First-principles data

r2SCAN + T-matrix and Boltzmann transport predicts that the Ni interstitial in diamond-cubic Ge (1 × 10²⁰ neutral defects per cubic centimeter) (remark: this method missed its lab check; rough, as an atom is too loosely held to be harmonic) has a κ_lat(200 K) of 59.9 W m⁻¹ K⁻¹, a κ_lat(400 K) of 31.9 W m⁻¹ K⁻¹ and a κ_lat(600 K) of 21.9 W m⁻¹ K⁻¹. r2SCAN + defect scattering theory predicts that W replacing Al in RuAl (Pm-3m) (remark: not checked against measurements) has a specific residual resistivity (dilute limit) of 4.44 μΩ cm per at.%. r2SCAN-D4//ωB97X-D3(BJ) gives gaseous LuH (name: lutetium monohydride) (remark: not checked against measurements) a vertical ionization energy of 6.53 eV and an adiabatic ionisation energy of 6.51 eV. r2SCAN on r2SCAN+rVV10 geometries predicts that intact adsorbed ZrCl4 on amorphous Al2O3 with 7.2 F per nm² (coverage 0.90 per nm²) (remark: one small patch, and a learned potential made the glass; the surface is metastable, as it has a lower form; a bond of the surface opens) has an adsorption-induced vacuum level shift ΔE_vac (relative to the surface without adsorbate) of 0.36 eV. r2SCAN meta-GGA gives a complex of Al replacing Ga and an O vacancy defect in InGaZnO4 (P2/m) (C1-symmetry configuration with q = +2, row-wise Ga–Zn order) (remark: the structure may be metastable in r2SCAN) a mean Al–O distance (defect Al to 3 O neighbours) of 1.753 angstrom and a net integrated spin magnetization of 0 μB. optB88-vdW//r2SCAN+rVV10 predicts that the reaction MoOCl4 → MoOCl3* + Cl* at a full inhibitor layer of ethanol (bound by EtOH → C2H5O* + ½ H2; 6.7 per nm²) on clean TiN(100) surface (cell footprint 1.78 nm²) (remark: not checked against measurements) has a transition-state energy referenced to the reactants at infinite separation of -0.82 eV and a transition-state destabilization by the inhibitor (positive if raised), inhibited minus uninhibited surface at their respective best sites of 3.94 eV. ωB97M-V/SMD//B3LYP-D4 with 12 explicit outer waters predicts that the hydrated C2H6NO2⁺ ion in solution (singlet, protonated at O on N, amide N and carbonyl O; ligand, in any protonation state: acetohydroxamate) has a mean total intrinsic atomic orbital (IAO) charge of the outer-shell waters of 0.33 e. DFT (PBEsol) gives AuGa (Pnma) (r2SCAN-relaxed structure, b < a < c) an average carrier speed at the Fermi level of 10.5 ×10⁵ m/s. r2SCAN+rVV10 predicts that a wurtzite-phase Al0.67Sc0.33N(0001) layer between two aluminum (111) contacts held at the same potential (8 cation planes thick, ordered alloy with zigzag chains of the rarer cation, fcc Al strained to fit the film, abrupt single-domain model, with 1/3 N added for each outermost cation at its top interface, polarized toward the top interface, at the interface that the polarization points away from) (remark: not checked against measurements; an electrode reconstructed) has a d_int (last cation plane of the film to first plane of the electrode) of 2.58 angstrom, a corrugation of the electrode plane nearest the film of 0.83 angstrom, a Bader charge summed over the near half of the electrode, per interface area of 5.67 e/nm², an average net charge on the film's outermost nitrogen atoms from Bader analysis of -2.28 e and a maximum protrusion of film nitrogen beyond the film's outermost cations of 0.57 angstrom. B3LYP-D4/C-PCM gives the first intermediate in the aqueous cleavage of the Ti-N bond of Ti(OH)3-NHTi(OH)3 (a cluster model of the oxidised surface of a nitride of Ti) by HF2⁻ (3 further explicit waters, etchant at 1 mol/L, a path on which the metal first binds the new group; at this point: with the bond whole and a new group other than water on the metal) a d(Ti–N) for the bond to the leaving group of 2.135 angstrom, a Ti-F bond length (entering group) of 1.883 angstrom and an angle between the newly formed bond and the leaving-group bond of 86 °. PBEsol on rescaled r2SCAN geometries predicts that H bound to the B vacancy in ZrB2 (P6/mmm) (remark: not checked against measurements) has a log10 of the vacancy-to-host-atom ratio at which half of the hydrogen is trapped at 100 °C of -26.3, a log10 of the vacancy-to-host-atom ratio at which half of the hydrogen is trapped at 400 °C of -14.9 and a log10 of the vacancy-to-host-atom ratio at which half of the hydrogen is trapped at 800 °C of -9.7. PBEsol on HSE06 geometries gives a gallium–nitrogen divacancy in hexagonal GaN (charge -1, spin 1/2, about C1 symmetry, nucleus: Ga with 4 N at 1.93 to 1.95 Å, 1.93 Å from the atom with the most spin) a C_Q(⁶⁹Ga) of -9.52 MHz and a Voronoi spin population of the atom of 0.001 electrons. r2SCAN+rVV10 predicts that perovskite BaTiO3 with 1 Al for Ti and 1 F for O in 8 formula units (lowest arrangement found, stress-free, space group Cm) (remark: not checked against measurements) has a CN_eff(Ti) of 5.3, a greatest distance of any Ti atom from its ideal site of 0.27 angstrom, a mean distance between aluminum and its coordinating neighbours of 1.958 angstrom, a minimum first-shell bond length R_min of Al of 1.926 angstrom, a CN_eff(Al) of 6 and a greatest distance of any Al atom from its ideal site of 0.05 angstrom. ωB97M-V/SMD//B3LYP-D4 gives the third transition state in the aqueous cleavage of the Ge-Ge bond of GeH(GeH3)F-GeH3 (a cluster model of germanium) by OH⁻ (3 further explicit waters, etchant at 1 mol/L, associative path; at this point: H transfer) an IAO net charge q(Ge) of the central atom of 1.07 e and an IAO-derived partial atomic charge on the Ge being displaced of -0.07 e. HSE06 hybrid DFT gives ullmannite-type PdSbS (P213) (r2SCAN structure) an areal ballistic conductance for transport normal to the (001) plane of 0.200 ×10¹⁵ S/m², an areal ballistic conductance for transport normal to the (110) plane of 0.191 ×10¹⁵ S/m² and an areal ballistic conductance for transport normal to the (111) plane of 0.189 ×10¹⁵ S/m². ωB97M-V//ωB97X-D3(BJ) predicts that the gas-phase dissociation AlMe(SiMe3)⁺ → Al(SiMe3) + CH3⁺ (remark: not checked against measurements) has an E_diss at 0 K of 6.36 eV. CCSD(T)//ωB97X-D3(BJ) predicts that the gas-phase ion-pair dissociation e⁻ + SiBr2I2 → SiBrI2⁺ + Br⁻ + e⁻ (remark: not checked against measurements) has a 0 K thermochemical limit for the reaction of 7.66 eV. r2SCAN+rVV10 gives the reaction SiMe2(NMe2)2 → SiMe2(NMe2)* + NMe2* (SiMe2(NMe2)2 = bis(dimethylamino)dimethylsilane) on amorphous HfO2 with 6.7 OH per nm² (1.19 nm² cell) (remark: not checked against measurements; one patch of a glass that a learned potential made; other bonds change too) an energy change from isolated reactants to adsorbed products, surface annealed of -0.83 eV. r2SCAN+rVV10 gives Ag ad-cluster of 2 atoms on Pt(111) (most stable isomer lying flat on the surface) (remark: the program warned about an electronic state) a r_min(Ag-Ag) within the cluster of 2.83 angstrom, a nearest-neighbor distance to a surface Pt atom of 2.71 angstrom, a total Bader charge of the cluster of 0.52 e, a net spin magnetization of the cluster by Hirshfeld partitioning of 0.0 μB and an adhesion energy relative to the free cluster frozen in its supported geometry (positive = bound) of 4.61 eV. detailed balance with unit sticking on r2SCAN+rVV10//rev-vdW-DF2 gives CH3CH(CH3)CH2CH(CH3)CH3_ads on ruthenium (10-11) (remark: the same calculation in rev-vdW-DF2 missed its lab check on binding energies) a common logarithm of the desorption rate coefficient k_des in s⁻¹ at 200 °C of 5.6, a common logarithm of the desorption rate coefficient k_des in s⁻¹ at 300 °C of 7.5 and a common logarithm of the desorption rate coefficient k_des in s⁻¹ at 400 °C of 8.9. HSE06 on r2SCAN geometries gives Sb interstitial in a-Al2O3 (q = +3, E_F = E_g/2 above the VBM, average of the lowest-energy sites of all cells) (remark: not checked against measurements; a learned potential made the glass) a formation energy with μ_Sb set to the energy of an isolated Sb atom of 0.48 eV. scalar-relativistic Hartree-Fock gives the Cd–Xe pair (neutral atoms, isolated) (lowest-energy state found, with respect to the isolated atoms) (remark: not checked against measurements) a potential energy of interaction with the atoms 1.4 Å apart of 60.17 eV, a potential energy of interaction with the atoms 1.5 Å apart of 42.16 eV, a potential energy of interaction with the atoms 1.6 Å apart of 30.02 eV, a potential energy of interaction with the atoms 1.8 Å apart of 15.80 eV, a potential energy of interaction with the atoms 2 Å apart of 8.703 eV and a potential energy of interaction with the atoms 2.2 Å apart of 5.016 eV. rev-vdW-DF2 predicts that chlorine incorporated substitutionally at one lattice site 2.0 Å into ferromagnetic nickel from its (111) surface has a signed vertical distance of Cl above the clean slab's top atoms of -2.29 angstrom, a shift of Cl from its lattice site of 0.33 angstrom, a r(Cl–nearest Ni) of 2.26 angstrom, a q_Bader(Cl) of -0.48 e, a change in the slab's magnetic moment of -0.9 μB and a Δr_max (host atoms) of 0.15 angstrom. HSE06 hybrid DFT predicts that wz-AlN:Zn,Ti with 12.5% Zn and 12.5% Ti as percentages of all cation sites (zero pressure, one Al36Zn6Ti6N48 SQS) has a stiffened longitudinal acoustic velocity along c of 9.41 km s⁻¹.